Calculated properties

Within r²SCAN, elemental tantalum (Ta) in Im-3m (under negative hydrostatic pressure) (remark: past the first instability in r2SCAN) is found to have a smallest tantalum–tantalum separation at maximum stress between atoms that were neighbours at zero strain of 3.38 Å and a d_max(Ta–Ta) at peak stress over the neighbour pairs of the undeformed lattice of 3.90 Å.